With EAM (force field), we obtain for PtNi3Cu3Al [R3m, no. 160] a C11 of 212.2 GPa, a C12 of 94.96 GPa, a C13 of 61.93 GPa, a C33 of 222.4 GPa and a C44 of 31.04 GPa.
Calculations on Ba2FeTaO6 [P4/mmm] with MACE-MPA-0 (machine-learned potential) (remark: not the ground state) yield a C44 of 84.39 GPa, a VRH Poisson's ratio of 0.260, a longitudinal wave velocity of the polycrystalline aggregate of 5.868 km/s, a transverse acoustic velocity v_T in polycrystalline form of 3.344 km/s and a θ_D from elastic constants of 459.7 K.